compound; space group; case; method; result
La2V2O3S2; I4/mmm; -; r²SCAN; "density 5.62 g/cm³; energy above competing phases 20 meV/atom; cohesive energy 6.22 eV/atom"
MnPdF6; P312; -; r2SCAN+U; "density 3.81 g/cm³; energy above competing phases 85 meV/atom"
β-magnesium silver antimonide; P4/nmm, no. 129; -; r2SCAN+rVV10; "density 6.43 g/cm³; energy above competing phases 38 meV/atom; cohesive energy 2.83 eV/atom; states at Fermi level 0.10 per eV per atom"
TaMoN; P4/nmm, no. 129; -; GGA-PBE; "density 12.90 g/cm³; energy above competing phases -2 meV/atom; cohesive energy 7.33 eV/atom; states at Fermi level 0.25 per eV per atom"
LaRh3Ge2; Imma, no. 74; -; r²SCAN; "density 9.43 g/cm³; energy above competing phases -49 meV/atom; cohesive energy 5.58 eV/atom; states at Fermi level 0.16 per eV per atom"
Sr3Ir2O9; Cm, no. 8; -; r²SCAN; "density 7.39 g/cm³; cohesive energy 5.12 eV/atom"
Sc3SeBr7; P3m1, no. 156; -; r2SCAN+rVV10; "density 4.07 g/cm³; energy above competing phases 19 meV/atom; cohesive energy 4.28 eV/atom"
Cs6OI2; Fm-3m, no. 225; -; r²SCAN; "density 3.46 g/cm³; energy above competing phases 131 meV/atom; cohesive energy 2.12 eV/atom"
MnAg2Hg2; C2/m, no. 12; -; r²SCAN; "density 11.31 g/cm³; cohesive energy 1.89 eV/atom; states at Fermi level 0.35 per eV per atom"
Ti4WSi3; P-31m, no. 162; spin polarization neglected; GGA-PBE; "density 6.22 g/cm³; cohesive energy 6.11 eV/atom; states at Fermi level 0.54 per eV per atom"
NiMoN2; P63/mmc, no. 194; -; r²SCAN; "density 8.05 g/cm³; cohesive energy 5.29 eV/atom"
LiBiS2; R-3m; -; GGA-PBE; "density 5.34 g/cm³; energy above competing phases -16 meV/atom; cohesive energy 3.31 eV/atom"